DFT results

- Sc3Ir2Cu (Cmmm): r2SCAN shear elastic modulus 61 GPa, tensile modulus 160 GPa
- Fe6Ga2B (P4/mmm, No. 123): r2SCAN shear elastic modulus 43 GPa, tensile modulus 118 GPa